{"formula": "PrZn3WN5", "sg": "P2_1", "xc": "r²SCAN", "remark": "4f levels left out", "computed minimum vertical gap between the valence and conduction bands [eV]": 1.87}
{"formula": "molybdenum trifluoride", "sg": "Cmcm", "xc": "r²SCAN+U", "highest magnetic moment on any atom [μB]": 1.75, "net magnetization [T]": 0.00, "ferromagnetic stabilization energy relative to the lowest competing magnetic order [meV per magnetic atom]": -18, "measured": "MoF3 (rhombohedral VF3 type, R-3c): ordered moment 3 μB (for Mo, approximate, neutron diffraction)"}